Computed values

Compound, Symmetry, Case, Method, Result
cesium magnesium bromide (CsMgBr₃), "P6₃/mmc, hexagonal", "(101̄0) facet, 6.5 Å slab", PBEsol+D3(BJ), ionization potential 5.63 eV
K1 O2 Y1, "P6₃/mmc, hexagonal", -, PBEsol, volume 15.7 Å³ per atom